Simulation summary

Au at the Σ5 symmetric tilt grain boundary with [001] tilt axis and (210) GB plane in bcc Mo, area per solute atom of 0.89 nm² by r2SCAN meta-GGA (remark: not checked against measurements) -> free-surface segregation energy from a substitutional site in bulk Mo (negative if bound) (solute at its most stable site on either fracture surface) -2.62 eV
Sb at the Mo/TiN coincidence phase boundary, (110) plane of Mo against the Ti-terminated (111) plane of TiN, A = 0.98 nm² per solute, coincidence lattice of 14:13 surface meshes, azimuthal rotation 0.8°, TiN strained by 0.2% and -2.7% by r2SCAN meta-GGA (remark: not checked against measurements; an idealized interface, with no sites tried inside the TiN) -> free-surface segregation energy from a substitutional site in bulk Mo (negative if bound) (solute on the TiN fracture surface) -2.71 eV